Calculated properties

HLE17 run on (10-10) SrMgAl4 surface [P6/mmm], d_slab = 8.0 Å finished: electron work function = 4.99 eV
optB88-vdW run on NaLiZnTe2 [P3m1], (11-20) surface, 8.8 Å film finished: valence band maximum below the vacuum level = 5.20 eV
CAM-B3LYP run on CdZn3SnO6 [R3m], neutral Cd antisite on the Zn site (site 3 of 3), supercell of 33 atoms finished: calculated widest band gap in the vicinity of the Fermi level = 3.425 eV, calculated E_gap (HOMO-LUMO) = 3.425 eV
HSE06 hybrid DFT run on In2Ga4Te3S3, I atom occupying a Te lattice site (next to 3 Ga) in a sheet, substituted fraction x = 1/9 finished: calculated widest band gap in the vicinity of the Fermi level = 2.009 eV, calculated E_gap (HOMO-LUMO) = 0.000 eV
DD-r2SCANH run on HfZrSn2Se8 [P3m1], Pb atom occupying a Sn lattice site (site 1 of 2), substituted fraction x = 1/6 finished: calculated widest band gap in the vicinity of the Fermi level = 0.997 eV, calculated E_gap (HOMO-LUMO) = 0.997 eV
r2SCAN meta-GGA run on (100) EuIr2Si2 surface [I4/mmm], d_slab = 4.1 Å finished: total magnetic moment per atom = 1.37 μB per atom
r2SCAN-L run on (10-10) YScPd surface [P-62m], d_slab = 18.3 Å (remark: doubtful: it includes the strain energy of another functional's geometry) finished: surface energy = 1.21 J m⁻²
HSE06 hybrid DFT run on Ga3AlN4 [Fmm2], neutral O interstitial, 32-atom cell finished: calculated widest band gap in the vicinity of the Fermi level = 3.286 eV, calculated E_gap (HOMO-LUMO) = 3.286 eV [measured: Al0.25Ga0.75N (alloy, amorphous): optical gap 4.1 eV (film, from transmission cutoff near 300 nm, UV-visible transmission)]
r2SCAN meta-GGA run on Ta2PdAl3 [P63/mmc], (10-10) surface, 8.9 Å film finished: near-Fermi-level density of states (DOS, window half-width ≈ 0.2 eV) = 0.637 states/eV per atom
MS-B86bl run on U2O2Te [I4/mmm] finished: total magnetic moment per atom = 1.20 μB per atom
DFT (PBEsol) run on KNa2Au3C6 [C2/m] finished: theoretical density = 5.209 g/cm3, nearest-neighbor distance averaged over all atoms = 1.799 Å, unit-cell edge length a = 11.60 Å, unit cell dimension b = 5.610 Å, c = 7.625 Å, conventional-cell β = 105.9 degrees
DFT (PBEsol) run on (110) MnFe3CoNi surface [P4mm], d_slab = 5.2 Å (remark: doubtful) finished: electron work function = 4.74 eV
r2SCAN meta-GGA run on (11-20) Cd3ZnS2Te2 surface [P3m1], d_slab = 4.3 Å finished: surface energy = 0.25 J m⁻²
PET-OMAD-S (machine-learned potential) run on Ti8V4Pd3Au [Cm] finished: speed of sound (shear waves, polycrystal) = 3.119 km s⁻¹, Debye temperature derived from elastic moduli = 421.3 K
r2SCAN+rVV10 run on RbCuC2 [P42/mmc], Ge substituting for C, 1 in 16 finished: substitution energy = 2.14 eV
PET-MAD-S 1.6 (machine-learned potential) run on PbSn5Se5S [Cm] finished: Debye temperature derived from elastic moduli = 181.7 K
optPBE-vdW run on TiCrIr6 [P-6m2], neutral Cr antisite on the Ir site (site 2 of 2), 24-site supercell, all Δμ = 0 relative to the elemental phases (remark: doubtful: it includes the strain energy of another functional's geometry) finished: ΔEf = 0.36 eV
HSE06 hybrid DFT run on (010) RuPtO4 surface [P21/c], d_slab = 6.7 Å finished: near-Fermi-level density of states (DOS, window half-width ≈ 0.2 eV) = 0.309 states/eV per atom
r2SCAN meta-GGA run on (11-20) RuCo2Ni2Al5 surface [Cm], d_slab = 8.1 Å finished: surface energy = 2.13 J m⁻²
EAM (force field) run on (100) Ni4Cu3Al surface [I4/mmm], d_slab = 5.4 Å finished: surface energy = 1.59 J m⁻²
WC run on HgZn2S2Te [P3m1] finished: calculated E_gap (HOMO-LUMO) = 0.000 eV
r2SCAN meta-GGA run on Ga2Al6As5Sb3 [Cm], neutral vacancy on the Sb sublattice (site 1 of 3), supercell of 48 atoms finished: largest single-site spin moment (m_max) = 0.055 Bohr magnetons
r2SCAN meta-GGA run on LaSe2 [Pma2], Cl atom occupying a Se lattice site (site 1 of 4), substituted fraction x = 1/16 finished: unit-cell edge length a = 8.564 Å, unit cell dimension b = 4.310 Å, c = 8.523 Å, mean distance between the dopant and its 5 nearest neighbours = 3.201 Å, per-atom volume change ΔV/V0 = -0.333 %
DFT (PBEsol) run on Ba2SrFe2PbO9 [P-3m1] finished: average volume per atom = 12.8 A^3/atom